DFT results

EAM (force field) gives Ag5Pt4Ni (Pmmm) a volume per atom of 15.1 Å³/atom.
rev-vdW-DF2 predicts that monoclinic F6 N1 O2 P1 (C2/m) (+1% biaxial strain in the (001) plane) has a volume per atom of 11.9 Å³/atom.